DFT results

formula	symmetry	case	functional	remark	result
monoclinic Hg₃Zn₅FeSe₉	Cm	close pair	DFT-HSE06	doubtful: it includes the strain energy of another functional's geometry	defect–defect interaction energy (negative if attractive) -1.196 eV
(010)-oriented monoclinic BaSbAs surface	P2₁/m	6.4 Å film	DFT-r2SCAN	-	electron work function 3.36 eV
trigonal Zr₂SnPtSe₈	P3m1	point defect As_Se (site 3 of 8), 1 in 32	rVV10	-	density of electronic states g(E) within roughly 0.4 eV on either side of the Fermi level 0.190 states/eV per atom
monoclinic Sc₂AlNbO₇	Cm	-	HSEsol	-	theoretical band gap 5.85 eV
Tl2CSe2S	Cc	-	revPBE0	-	theoretical band gap 2.89 eV
Mo2S3Se	R3m	neutral Mo vacancy (site 4 of 4), 36-atom cell, from the pure elements	PET-MAD-S 1.6 (machine-learned potential)	doubtful: it includes the strain energy of another functional's geometry	formation energy 5.52 eV
monoclinic YSc₃CNS₂	C2/m	-	DFT-PBEsol	-	density of electronic states g(E) within roughly 0.4 eV on either side of the Fermi level 0.246 states/eV per atom; enthalpy of mixing ΔH_mix from the P2/m end members Y₄CNS₂ and Sc₄CNS₂ 41.06 meV atom⁻¹
(110)-oriented cubic RbK₂P surface	Fm3̄m	14.0 Å film	DFT-HSE06	-	IP 2.67 eV
NiAl8	I4/mmm	Ga substituting for Al (next to 11 Al and 1 Ni), 1 in 24	DFT-r2SCAN	-	energy of substitution 0.22 eV
majindeite (Mg₂Mo₃O₈)	-	point defect Si_Mg (4-fold site), 1 in 4	optB88-vdW	doubtful: it includes the strain energy of another functional's geometry	energy of substitution 1.48 eV
Rb2NbO3F	-	(100) film, about 10 Å thick	DFT-r2SCAN	-	IP 3.73 eV
α-Na₂Cr₂O₇	-	-	DFT (LDA)	-	theoretical maximum gap around the Fermi energy 2.598 eV; theoretical electronic gap between occupied and empty levels 2.598 eV
Sb6S2Se4Te3	P1	neutral Sb-on-Se antisite (site 1 of 4), 30-atom cell, from the pure elements	PBEsol+D3(BJ)	doubtful: it includes the strain energy of another functional's geometry	formation energy 0.94 eV
(010)-oriented monoclinic OsBiSe surface	P2₁/c	12.8 Å film	DFT-PBEsol	-	IP 4.59 eV
Cs2AgIrCl6	Fm-3m	(110) surface, 7.1 Å film	DFT-HSE06	-	mean NN distance 2.600 Å; separation of the film's two opposite outermost atomic planes 6.836 Å; minimum nearest-neighbour distance 2.311 Å
(100)-oriented tetragonal La₂Ni₄P₃ surface	I4̄m2	5.9 Å film	DFT-PBEsol	-	electron work function 3.75 eV